With PBE, we obtain for CrN (I4/mmm) (-2.4% uniaxial strain along [110]) (remark: doubtful) a density of states within about 0.4 eV of the Fermi energy of 0.534 states/eV per atom.
Calculations on NiCu7In4 (P-3m1) (under 4 GPa) with PBEsol yield a density of states within about 0.4 eV of the Fermi energy of 0.257 states/eV per atom.
With PBE, we obtain for BaPbNb2O6 (I4/mmm) a density of states within about 0.4 eV of the Fermi energy of 0.308 states/eV per atom.
Calculations on CuCr2O4 (Fd-3m) with r2SCAN (remark: doubtful) yield a density of states within about 0.4 eV of the Fermi energy of 0.470 states/eV per atom and a spin polarisation in the vicinity of the Fermi level of 99.79 %.
With PBE, we obtain for Hf5N5O2 (C2/m) a density of states within about 0.4 eV of the Fermi energy of 0.110 states/eV per atom.
With PBE+D3(BJ), we obtain for Si7C6Ge (Imm2) a density of states within about 0.4 eV of the Fermi energy of 0.072 states/eV per atom.
Calculations on CuMnS2 (R-3m) with PBEsol yield a density of states within about 0.4 eV of the Fermi energy of 0.412 states/eV per atom and a maximum spin magnetic moment on a single atom of 1.980 μ_B.
Calculations on Au5Cu3Sn8 (P2/m) (ε = +2% along [001], all other strain components zero) with vdW-DF2 yield a density of states within about 0.4 eV of the Fermi energy of 0.456 states/eV per atom.
With PBE, we obtain for Fe2Re (P63/mmc) a density of states within about 0.4 eV of the Fermi energy of 1.090 states/eV per atom, a spin polarisation in the vicinity of the Fermi level of 11.75 % and a maximum spin magnetic moment on a single atom of 1.356 μ_B.
With SCAN, we obtain for TaWMo2Si8 (Pmmm) a density of states within about 0.4 eV of the Fermi energy of 0.202 states/eV per atom.
Calculations on CoNiSi4 (C2/m) with LDA yield a density of states within about 0.4 eV of the Fermi energy of 0.189 states/eV per atom.
With PBEsol, we obtain for Hf6CN5 (C2/m) a density of states within about 0.4 eV of the Fermi energy of 0.254 states/eV per atom.
Calculations on InAuO (P-42m) (at 6 GPa) with PBE+D4 yield a density of states within about 0.4 eV of the Fermi energy of 0.218 states/eV per atom.
Calculations on CrVAs2Cl2 (P-6m2) with LDA yield a density of states within about 0.4 eV of the Fermi energy of 0.611 states/eV per atom, a spin polarisation in the vicinity of the Fermi level of 25.47 % and a maximum spin magnetic moment on a single atom of 0.654 μ_B.
Calculations on HfPdTi (Pnma) (at 10 GPa) with LDA yield a density of states within about 0.4 eV of the Fermi energy of 1.076 states/eV per atom.
Calculations on cadmium(II) selenide (P-6m2) with r2SCAN+D3(BJ) yield a density of states within about 0.4 eV of the Fermi energy of 0.243 states/eV per atom and an energy relative to wurtzite of 292.3 meV per atom.